Simulation summary

| formula | symmetry | method | energy above hull [meV/atom] | cohesive energy [eV/atom] | density [g/cm³] |
|---|---|---|---|---|---|
| RbMgAlF6 | Imma, #74 | r2SCAN meta-GGA | 0.0 | 4.99 | 3.37 |